First-principles data

ωB97X-D3(BJ) predicts that gaseous MnOCl2⁺ (quintet, rearranged, cation of: dichlorooxomanganese) has a lowest Hirshfeld spin population on a single Cl atom of -0.04 and a maximum Hirshfeld spin population on a single Cl atom of 0.13. HSE06 on r2SCAN geometries gives an O atom (bonded to 3 In and 1 Zn; 2.61 Å from the defect) at an O vacancy holding two H (charge 0; as two H on metals; the missing O was bonded to 3 In; nearest metals In at 2.0 Å, In at 2.1 Å, In at 2.3 Å, In at 2.8 Å and In at 3.3 Å) in amorphous In-Zn oxide (In:Zn = 5:1) (remark: such values missed their lab check; a learned potential made the glass) a ¹⁷O quadrupolar coupling constant C_Q of 2.53 MHz. CCSD(T)//ωB97X-D3(BJ) predicts that the electron-impact fragmentation of HfCl(OH) gas into the positive ion HfCl⁺ and the negative ion OH⁻ (remark: not checked against measurements; the spin-orbit correction may lower a closed shell slightly too much) has a thermodynamic threshold (T = 0 K) of 11.11 eV. transition-state theory on optB88-vdW//r2SCAN+rVV10 (no better than guessing on published processes) gives the initial uptake of tetraisopropoxohafnium with no inhibitor on clean Cu(111) vs. amorphous SiO2 with 4.1 OH/nm² (under 10 Pa of precursor) (remark: r2SCAN+rVV10 missed its lab check on sticking probabilities; first steps on ideal surfaces, not a film's selectivity; one patch of a glass that a learned potential made; the slab has a lower form; this approach missed its lab check on selectivity; uptake on Cu(111) may be too high) a log10 of the uptake rate ratio of Cu(111) to SiO2 at 150 °C of 0.0. RPBE//rev-vdW-DF2 gives the reaction CHOH* → HCO* + H* on Mo(110) (remark: not checked against measurements) a reaction energy with each species adsorbed separately of -1.37 eV. rev-vdW-DF2 predicts that substitutional Ru at the Mo site 4.1 Å below the Si-terminated Mo3Si(110) surface has a z(Ru) − z(top atoms of clean surface) of -4.11 angstrom, an off-site relaxation distance of ruthenium of 0.03 angstrom, a shortest Ru–Mo distance of 2.45 angstrom, a shortest Ru–Si distance of 2.71 angstrom, a Bader charge on Ru of -0.56 e and a greatest distance moved by a host atom of 0.02 angstrom. r2SCAN+rVV10 predicts that layered hexagonal (held flat) ZnO with Mg on 16.7% of the cation sites (stress-free, one quasi-random Zn40Mg8O48 cell) has a Q_Bader(Zn), mean of 1.31 e, a Q_Bader(Mg), mean of 1.74 e and a Q_Bader(O), mean of -1.38 e. rev-vdW-DF2 gives a cluster of 2 Rh atoms on the bare monoclinic HfO2(-111) surface (putative global minimum, unreacted with the surface) (remark: the same calculation in r2SCAN+rVV10 missed its lab check) an excess energy per atom relative to the bulk metal of 2.49 eV and an Eb/n relative to isolated gas-phase atoms (positive = bound) of 3.62 eV. ωB97X-D3(BJ) predicts that gaseous ScCl2Br (name: bromodichloroscandium) has a centre-to-ligand Sc–Cl distance of 2.265 angstrom, a scandium–bromine distance of 2.417 angstrom, an angle between the Sc–Br and Sc–Cl bonds of 120 deg and a Cl-Sc-Cl bond angle of 120 deg. PBEsol ΔSCF on r2SCAN geometries gives the Al_Ga–v_In center in indium gallium zinc oxide (InGaZnO4) (space group P2/m) (Ga and Zn ordered in rows, charge -3, on the In site with 6 O at 2.15 to 2.21 Å, atom: Al with 5 O at 1.78 to 2.13 Å, part of the defect) (remark: such values missed their lab check, which had only other elements) an Al 2p XPS chemical shift vs. Al on the Ga site (q = 0) of -0.93 eV. scalar-relativistic r2SCAN predicts that an isolated neutral Rb–Ta atom pair (lowest-lying state found, central collision (b = 0), energy in the centre-of-mass frame) (remark: not checked against measurements; lacks spin-orbit coupling, which matters here) has a distance of closest approach at 1 eV of 2.300 angstrom, a distance of closest approach at 3 eV of 2.063 angstrom, a distance of closest approach at 10 eV of 1.764 angstrom, a distance of closest approach at 30 eV of 1.490 angstrom and a distance of closest approach at 100 eV of 1.190 angstrom. r2SCAN+rVV10 with HSE06 band edges gives Sb_Se in cristobalite-like germanium(IV) selenide (space group I-42d) (remark: this method missed its lab check) a max. stable charge state q of 1 e and a lower end of the stable charge-state range of -1 e. DFT (r2SCAN) gives an O atom (bonded to 1 In, 1 Ga and 1 Zn; 3.15 Å from the defect) at interstitial H (charge -1; as a hydroxyl; nearest metals Ga at 2.3 Å, In at 2.5 Å, In at 2.7 Å, In at 2.9 Å and Zn at 3.2 Å) in amorphous In-Ga-Zn-O (In:Ga:Zn = 2:2:1) (remark: not checked against measurements; a learned potential made the glass; metals trap two of the electrons, and in HSE06 such forms are almost never as stable as charge +1; without the cell's charged background, about 0.2 eV higher per unit of positive charge; with the core hole its sign may differ) an initial-state O 1s binding energy relative to the average for oxygen in the defect-free film of -0.05 eV and an initial-state oxygen 1s core-electron binding energy minus that of the same atom without the defect of -0.37 eV. optB88-vdW//r2SCAN+rVV10 gives the reaction OH* + Hthd → thd* + H2O (Hthd = 2,2,6,6-tetramethyl-3,5-heptanedione (enol)) on methylated a-SiO2 slab modeling SiOCH, bearing 2.8 Si-CH3 groups and 1.4 OH groups per nm² (simulation cell cross-section 1.45 nm²) (remark: r2SCAN+rVV10 missed its lab check on barriers; a higher saddle may lie on the way; one patch of a glass that a learned potential made; the slab may have a lower form) an activation energy from the adsorbed state of 1.96 eV and an ETS relative to the separated reactants of 0.61 eV. HSE06 on r2SCAN geometries predicts that a Zn atom (neighbours O at 1.91, 1.91 and 1.99 Å; nearest metal Zn at 2.91 Å; 3.92 Å from the defect) at an O vacancy (charge +2; the missing O was bonded to 2 In, 1 Ga and 1 Zn; nearest metals In at 1.9 Å, Zn at 2.0 Å, Ga at 2.4 Å, In at 2.6 Å and Zn at 3.2 Å) in amorphous In-Ga-Zn oxide (In:Ga:Zn = 1:1:4) (remark: such values missed their lab check; a learned potential made the glass) has a ⁶⁷Zn NMR quadrupolar coupling parameter C_Q of 44.5 MHz and an EFG asymmetry parameter η of 0.55. rev-vdW-DF2//r2SCAN+rVV10 gives aniline adsorbed on Ge(100)-(2×1), with one OH and one H on each dimer, and every OH on the same side of the row (adsorbed as the whole molecule, 0.78 per square nanometre) (remark: not checked against measurements) an E_ads (negative for stable adsorption) of -0.77 eV. transition-state theory on HSE06-D3(BJ)//r2SCAN+rVV10 gives the reaction O-[C3H9Si]* + MoCp2H2 → O-MoH(C5H5)2* + [C3H9Si]H (MoCp2H2 = bis(cyclopentadienyl)dihydridomolybdenum) at a full inhibitor layer of (dimethylamino)trimethylsilane (bound by SiMe3(NMe2) + H* → SiC3H9* + C2H7N; 2.7 per nm²) on a-Al2O3 with an OH site density of 7.2 sites/nm² (1.11 nm² supercell, gas pressure 10 Pa) (remark: not checked against measurements; from a constrained structure, not a true saddle; one patch of a glass that a learned potential made; the slab has a lower form; with estimated vibrations) a log10 of the net rate per site in s⁻¹ at 150 °C, for this reaction in the absence of competing ones of -35.7, a log10 of the net rate per site in s⁻¹ at 250 °C, for this reaction in the absence of competing ones of -29.1 and a log10 of the net rate per site in s⁻¹ at 350 °C, for this reaction in the absence of competing ones of -24.5. HSE06-D3(BJ)//r2SCAN+rVV10 with a CCSD(T) cluster correction predicts that the etch step (*Si)GeHF2 + HF(g) → *SiH + GeHF3(g) (HF breaking the last Ge-Si back bond) on hydrogen-terminated silicon (111) with one Si-H bond per top-layer atom (supercell cross-section 1.15 nm²) (remark: r2SCAN+rVV10 missed its lab check on barriers) has an activation barrier relative to the adsorbed reactants of 2.24 eV, a TS energy relative to isolated reactants of 1.94 eV and a reverse barrier height measured from the adsorbed product state of 2.18 eV. DFT (r2SCAN) predicts that interstitial Ru in bixbyite In2O3 (space group Ia-3) has a nearest-neighbour distance dNN of Ru (neighbour: O), charge +5 of 1.96 angstrom, a nearest-neighbour distance dNN of Ru (neighbour: O), charge +4 of 2.01 angstrom, a nearest-neighbour distance dNN of Ru (neighbour: O), charge +3 of 2.07 angstrom and a nearest-neighbour distance dNN of Ru (neighbour: O), charge +2 of 2.15 angstrom. r2SCAN+rVV10 predicts that one Zr atom on a free-standing 1H-MoS2 monolayer with a top-bottom S vacancy pair at the closest possible separation (remark: this method missed its lab check) has a maximum binding energy over all sites, relative to the free atom (positive = bound) of 6.27 eV, a transition-state energy for penetration relative to the free atom of -2.15 eV, an adsorption energy at the most stable site relative to bulk Zr, negative if more stable than the bulk of -0.31 eV, a formation energy of the pass-through transition state, referenced to bulk Zr of 3.80 eV, an energy of the lowest-energy site referenced to the adatom on the pristine sheet of -3.31 eV and an energy difference between the penetration transition state and an adatom on the pristine sheet, positive if the transition state is higher of 0.81 eV. vdW-DF2 gives BuPO3H2 adsorbed on bare Cu(111) (adsorbed as the whole molecule, 0.67 per square nanometre) a min. d(O–Cu), adsorbate O to surface Cu of 2.19 angstrom. a collision-limit estimate on CCSD(T)//PBE0-D3(BJ) with Lindemann falloff predicts that the gas-phase reaction W(CH3)6 → W(CH3)5 + CH3 (remark: not checked against measurements) has a log10 of an upper bound on the rate constant in s⁻¹ at 300 °C, in 100 Pa of N2 of 5.3. r2SCAN-D4//ωB97X-D3(BJ) gives the gas-phase ion-pair formation e⁻ + WCl5(OiPr) → WCl5⁻ + OiPr⁺ (rearranged) + e⁻ (remark: not checked against measurements) a thermodynamic threshold (T = 0 K) of 5.65 eV. rev-vdW-DF2 predicts that P adatom overlayer on Pt(111) (cell cross-section 1.29 nm^2) has a Φ at 5.4 adsorbates per nm² of 5.17 eV, an average net Bader charge on each adsorbate at 5.4 nm^-2 of 0.42 e, a Φ at 6.2 adsorbates per nm² of 5.14 eV, an average net Bader charge on each adsorbate at 6.2 nm^-2 of 0.40 e, a Φ at 7.0 adsorbates per nm² of 5.12 eV and an average net Bader charge on each adsorbate at 7.0 nm^-2 of 0.39 e.